Simulation summary

Cu9Mg2GaSn4Te16 [P-4] | r2SCAN | ρ: 5.70 g/cm³ | signed distance to the hull of all other phases (positive above): 26 meV atom⁻¹ | E_coh: 3.12 eV atom⁻¹ | density of states at the Fermi level: 0.10 per eV per atom
AuPt2Ti5C4 [P-3m1] | r2SCAN | bulk modulus B0: 215 GPa
Zn2Mg2As2Te [R-3m] | HSE06+D3 | average volume per atom: 19.9 A^3/atom
WBaS4 [Pnma] | r2SCAN+rVV10 | ρ: 4.54 g/cm³ | signed distance to the hull of all other phases (positive above): 70 meV atom⁻¹ | E_coh: 5.06 eV atom⁻¹
W4Mg2CuSbO16 [P2/c] | HSEsol | calculated band gap Eg: 2.50 eV
In2SCl4 [P-1], Cd_In defect | the study of a defect (r2SCAN+rVV10, along one configuration coordinate) | room-temperature linewidth of the acceptor emission band: 0.53 eV | defect Huang-Rhys factor S: 35.5
NiCr3Ru4B8O24 [P1] | r2SCAN (remark: the magnetic order is undecided) | magnetic moment: 0.10 μ_B/atom
Al6Ir7Si8 [Im-3m], Va_Ir^{0} defect | r2SCAN | M_tot(with vacancy) − M_tot(pristine): 0.00 μB
GaIr2 [P4/mmm], Va_Ir^{0} defect | r2SCAN | M_tot(with vacancy) − M_tot(pristine): 0.00 μB
PtZn4O6 [Immm] | HSE06 | calculated minimum vertical gap between the valence and conduction bands: 2.77 eV | calculated band gap with SOC: 2.69 eV | ρ: 7.71 g/cm³ | signed distance to the hull of all other phases (positive above): 100 meV atom⁻¹
BeZnTeSe [R3m] | HSE06+D3 | formation energy: -0.66 eV atom⁻¹
W2Zr3C4 [P-3m1] | r2SCAN | formation energy: -0.63 eV atom⁻¹